DFT results

Calculations on CsTl2ClF2 (P2_1/m, no. 11) with r2SCAN+rVV10 shifted to the HSE06 gap yield a refractive index (589 nm, 3° from c) of 1.90, a b-axis refractive index at 589 nm of 1.95 and a refractive index at 589 nm nearly normal to the bc plane of 2.00. With r2SCAN shifted to the HSE06 gap, we obtain for CaB2TeO6 (R-3) an index of refraction at 589 nm for light polarized perpendicular to the c-axis of 2.14 and a real part of the refractive index for E ∥ c at 589 nm of 1.98.